DFT results

Q: What does r2SCAN+rVV10 give for a (211) slab of half-Heusler LiCdP?
A: The surface energy is 0.95 J m⁻².

Task: estimate the DFT-r2SCAN result for a (111) slab of HfNiB2 (space group Cmcm, No. 63) (no spin).
Answer: surface energy 2.89 J m⁻²

Task: estimate the DFT-r2SCAN result for a (0001) slab of Na3Sc8Zr3S16 (space group R3m, No. 160).
Answer: surface energy 0.50 J m⁻²

Task: estimate the r2SCAN+U+rVV10 result for a (10-2) slab of Cu2B2O5 (space group P-1, No. 2).
Answer: surface energy 0.39 J m⁻²

Q: What does DFT-r2SCAN give for the (210) surface of AcCoSi (space group P213) (no spin)?
A: The surface energy is 1.29 J m⁻².

Task: estimate the DFT-r2SCAN result for a (12-2) slab of Ni11Fe2O14 (space group P-1, No. 2).
Answer: surface energy 1.07 J m⁻²

Task: estimate the DFT-r2SCAN result for a (01-12) slab of BaSr3Te2Se2 (space group R-3m, No. 166).
Answer: surface energy 0.33 J m⁻²

Q: What does DFT-PBEsol give for a (110) slab of Pd2RhTe2Se (space group Pnma, No. 62)?
A: The surface energy is 0.58 J m⁻².

Task: estimate the r2SCAN+rVV10 result for a (40-1) slab of tantalum oxide triiodide (space group C2/m, No. 12).
Answer: surface energy 0.16 J m⁻²

Q: What does DFT-r2SCAN give for a (120) slab of ordered Zr3Ge0.5Si0.5 (space group P-4, No. 81)?
A: The surface energy is 1.90 J m⁻².

Task: estimate the r2SCAN+U+rVV10 result for the (02-21) surface of Cu(NO3)2 (space group R-3).
Answer: surface energy 0.18 J m⁻²

Task: estimate the DFT-r2SCAN result for a (001) slab of Zr3NbMoMnGe3 (space group Immm, No. 71).
Answer: surface energy 1.65 J m⁻²

Task: estimate the DFT-r2SCAN result for a (40-1) slab of V3O (space group C2/m, No. 12).
Answer: surface energy 2.05 J m⁻²

Task: estimate the DFT-r2SCAN result for a (001) slab of CaLu2O4 (space group Cmcm, No. 63).
Answer: surface energy 1.24 J m⁻²

Q: What does r2SCAN+rVV10 give for the (0001) surface of KLiTlMgSbSe4 (space group R3m) (remark: may be polar)?
A: The surface energy is 0.71 J m⁻².

Task: estimate the DFT-r2SCAN result for a (010) slab of Mo2COS (space group Cmcm, No. 63).
Answer: surface energy 0.04 J m⁻²